Computed values

Crystal & Space group & Case & Functional & Result & observed \\
\hline
AlGdO3 & P6_3/mmc, no. 194 & - & r2SCAN meta-GGA & heat of formation -3.43 eV atom⁻¹ & AlGdO3 (perovskite, Pnma): formation enthalpy = -1785 kJ/mol (298 K) \\
fresnoite-type V3Rb2O8 & - & - & r2SCAN+U & bulk modulus B0 42 GPa & - \\
Cu3Ta4O12 & C2/m & - & r2SCAN meta-GGA & theoretical VBM–CBM gap 0.23 eV & - \\
BaIrO5 & P-1 & - & r2SCAN+rVV10 & mass density 7.20 g/cm³; energy relative to competing phases 125 meV/atom; atomization energy per atom 4.78 eV atom⁻¹ & - \\
Ti3O3N2 & C2/m, no. 12 & - & HSE06 hybrid DFT & theoretical min. direct gap 2.86 eV; mass density 4.05 g/cm³; energy relative to competing phases 0 meV/atom & - \\
Co6GeSi & P-3m1, no. 164 & - & r2SCAN meta-GGA & G 67 GPa; modulus of elasticity in tension 181 GPa & - \\
ZnFe3 & Fm-3m, no. 225 & - & OFR2 & cell volume per atom 11.7 Å^3/atom & - \\
Ta3AlSi5 & C2 & (110) surface & DFT (PBEsol) & γ_surf 2.47 J m⁻² & - \\